At the r2SCAN level, the (110) surface of Y3Ru2Au (P4/mmm, no. 123) (d_slab = 9.6 Å) shows a N(E) within ~0.2 eV of EF of 0.777 states/eV per atom. According to HSEsol, the (100) surface of Y2PdGe (P21/m) (10.8 Å film) has a N(E) within ~0.2 eV of EF of 0.159 states/eV per atom. At the PBEsol level, a (110) film of MgTi2Mo (about 9 Å thick (on the ordered crystal's own axes)) shows a N(E) within ~0.2 eV of EF of 1.220 states/eV per atom. At the r2SCAN level, the (11-20) surface of Au5CuSn6 (P-31m) (11.2 Å film) shows a N(E) within ~0.2 eV of EF of 0.404 states/eV per atom.